First-principles data

DyAgPb (101̄0) (P6₃mc), 4.1 Å thick layer by GGA-PBEsol → surface formation energy 1.05 J m⁻²
RhNiP (P-62m), (10-10) surface, 15.3 Å film by r2SCAN+rVV10 → surface formation energy 2.00 J m⁻²
FrCuAs (C2/m), (010) surface, 8.3 Å film by GGA-PBEsol → surface formation energy 0.66 J m⁻²
AuSb (100) (Pnma), 12.3 Å thick layer by MS-PBEl (remark: doubtful: it includes the strain energy of another functional's geometry) → surface formation energy 0.64 J m⁻²
SrBiAs (001) (Cmcm), 10.8 Å thick layer by HSE12 (remark: doubtful: it includes the strain energy of another functional's geometry) → surface formation energy 0.42 J m⁻²
PdAu₂Sn₆ (100) (C2/m), 10.1 Å thick layer by HSE12s (remark: doubtful: it includes the strain energy of another functional's geometry) → surface formation energy 0.64 J m⁻²
Ti3Nb2 (I4/mmm), (001) surface, 7.3 Å film by GGA-PBEsol → surface formation energy 1.83 J m⁻²
Ca3WN3 (P63/m), (0001) surface, 10.0 Å film by N12 (remark: doubtful: it includes the strain energy of another functional's geometry) → surface formation energy 0.60 J m⁻²
LiSrBi (P4/nmm), (100) surface, 7.2 Å film by PBEsol+D3(BJ) (remark: doubtful: it includes the strain energy of another functional's geometry) → surface formation energy 1.04 J m⁻²
Ta₃W₄Mo (110) (P4/mmm), 9.0 Å thick layer by EAM (force field) → surface formation energy 2.24 J m⁻²
GaAlAsSb (010) (Pmc2₁), 7.2 Å thick layer by WC (remark: doubtful: it includes the strain energy of another functional's geometry) → surface formation energy 0.51 J m⁻²
In₂Ga₃P₄As (100) (Imm2), 8.0 Å thick layer by r²SCAN (remark: doubtful: it includes the strain energy of another functional's geometry) → surface formation energy 0.76 J m⁻²
Fe₅Rh (100) (C2/m), 4.3 Å thick layer by MACE-MPA-0 (machine-learned potential) → surface formation energy 2.46 J m⁻²
La₃Mn₂N₅ (100) (Immm), 3.6 Å thick layer by r²SCAN (remark: not the ground state) → surface formation energy 0.86 J m⁻²
Ru₅Co (101̄0) (R32), 5.3 Å thick layer by GGA-PBEsol (remark: doubtful) → surface formation energy 3.65 J m⁻²
LaIr2GeP (P4/nmm), (100) surface, 4.1 Å film by HISS+SOC (remark: doubtful: it includes the strain energy of another functional's geometry) → surface formation energy 1.38 J m⁻²